{"compound": "InAs", "system": "arsenic-on-indium antisite defect", "method": "DD-RSH-CAM", "remark": "further charges may be stable", "zero phonon line (hole capture at charge +1) [eV]": 0.32, "relaxation energy (hole capture at charge +1) [eV]": 0.22, "mean phonon energy (hole capture at charge +1) [meV]": 21, "lower bound on the Huang Rhys factor (hole capture at charge +1)": 10.8, "classical barrier to nonradiative capture (hole capture at charge +1) [eV]": 0.01}
{"compound": "Cd2OSe", "space_group": "#122", "system": "interstitial hydrogen atom, in the growth that favours it most", "method": "r2SCAN with HSE06 band edges", "formation energy with Fermi level at valence band top (charge +1) [eV]": -0.68, "formation energy with Fermi level at valence band top (charge 0) [eV]": 0.15}
{"compound": "La3CuAu", "space_group": "#63", "method": "r2SCAN meta-GGA", "field gradient Vzz (Au) [×10²¹ V/m²]": -1.78, "field gradient's asymmetry (Au)": 0.17}
{"compound": "ZrFeAl", "space_group": "#38", "method": "r2SCAN + SOC", "magnetic anisotropy constant [MJ/m³]": 0.25, "magnetic anisotropy energy [meV per magnetic atom]": 0.075}